Calculated properties

GGA-PBEsol gives a (0001)-oriented Sn2Li5 surface (R-3m, rhombohedral) (13.2 Å film) a D(E) averaged from about 0.2 eV below to about 0.2 eV above EF of 0.492 states/eV per atom. GGA-PBE gives the (110) surface of zinc-blende CdSe (F-43m) (6.6 Å film) a mean nearest-neighbor separation of 2.634 Å, a distance between the top and bottom atomic planes of the slab of 4.703 Å and a shortest nearest-neighbor distance of 2.615 Å. HSEsol predicts that the (100) facet of TaAs (tantalum arsenide) (I41md, tetragonal) (8.6 Å film) (remark: doubtful: the step to a band edge, which was taken from another method's bands, may not hold here) has a computed electronic band gap of 0.00 eV. LDA predicts that ZrLi (P4/nmm) (remark: doubtful: it includes the strain energy of another functional's geometry) has a formation energy per atom of 0.09 eV atom⁻¹. rev-vdW-DF2 gives a nanosheet of Hf2SSe2Te (Pm, monoclinic) (2 layers) a D(E) averaged from about 0.2 eV below to about 0.2 eV above EF of 0.126 states/eV per atom. rVV10 predicts that a neutral Si vacancy in SnSiS4 (P-4m2) (24-atom cell) (remark: doubtful: the moment doesn't fit the electron count, so bands are partly filled on this k-mesh) has a total magnetic moment per cell of 3.028 μ_B and a maximum local spin moment of 0.345 μ_B. GGA-PBEsol predicts that a (100)-oriented SnInAu2 surface (Pmn21, orthorhombic) (4.0 Å film) has a work function Φ of 4.33 eV. SCAN predicts that a neutral vacant oxygen site (Vac_O) (site 4 of 5) in Nb2TaK3O9 (Amm2, orthorhombic) (30-atom cell, from the pure elements) (remark: doubtful: it includes the strain energy of another functional's geometry) has a defect formation enthalpy ΔHf of 6.06 eV. GGA-PBEsol gives a (100)-oriented orthorhombic perovskite magnesium metagermanate surface (5.1 Å film) an E_vac − E_VBM of 6.20 eV. GGA-PBEsol predicts that the (11-20) surface of ScAlN2 (R-3m) (4.5 Å film) has an EA of 3.47 eV. revPBE+D3 gives Al3PAs2 (C222, orthorhombic) a computed maximum gap around the Fermi energy of 1.411 eV and a computed energy gap between occupied and unoccupied states of 1.411 eV. Experimentally, VO2 (P21/c) has a work function of 4.81 eV. GGA-PBE predicts that a (001)-oriented rutile vanadium dioxide surface (P42/mnm, tetragonal) (4.3 Å film) has a work function Φ of 4.96 eV. When Bi2O2Se (I4/mmm) is measured, the ionisation energy is 5.1 eV (n-type, valence band level). LDA gives the (101) surface of Bi2O2Se (I4/mmm) (3.7 Å film) an E_vac − E_VBM of 5.38 eV. GGA-PBE predicts that Ta4NaRbO12 (F-43m, cubic) has a D(E) averaged from about 0.4 eV below to about 0.4 eV above EF of 0.553 states/eV per atom. optB88-vdW predicts that W3NbSe4Te4 (Pm, monoclinic) (remark: doubtful) has a D(E) averaged from about 0.4 eV below to about 0.4 eV above EF of 0.307 states/eV per atom. HSE06@PBE predicts that a nanosheet of Ga3InSe4 (P21/m, monoclinic) (3 layers) (remark: doubtful) has an E_vac − E_VBM of 5.71 eV. GGA-PBE predicts that the (11-20) surface of GeSi3C3Sn (P3m1) (5.1 Å film) has a specific surface energy of 1.02 J m-2. GGA-PBEsol gives Cd substituting for Ga (site 3 of 3) in Ga3AlAs2P2 (P1) (1 in 12) a substitution energy E_sub of 1.37 eV. PBE+D3(BJ) predicts that a nanosheet of Sb6STe8 (C2/m, monoclinic) (2 layers) has a mean nearest-neighbor separation of 2.981 Å, a thickness between the outermost atoms of 17.33 Å and an average interlayer distance d of 9.967 Å. EAM (force field) predicts that the (11-20) surface of Ti2Co3Al3 (R3m) (5.5 Å film) has a specific surface energy of 1.40 J m-2. PBE+D3(BJ) predicts that iodine replacing sulfur (I_S) (next to 3 W) in MoWS4 (P-6m2, hexagonal) (1 in 16) has a cell parameter a of 3.162 Å, a lattice constant c of 12.36 Å, a mean dopant–neighbour distance over the 3 closest atoms of 2.782 Å and a change in average atomic volume of 2.841 %. r2SCAN+rVV10 predicts that YLaGeI2 (P2/m, monoclinic) has a volume of 35.0 Å^3/atom. r2SCAN+rVV10 predicts that a nanosheet of GeSb2SeTe3 (R3m, rhombohedral) (2 layers) (remark: doubtful: the gap is so narrow that the bands may be crossed or inverted) has a computed direct gap Eg,dir of 0.143 eV. GGA-PBEsol gives ZrSi2O6 (C222, orthorhombic) a volume of 17.1 Å^3/atom.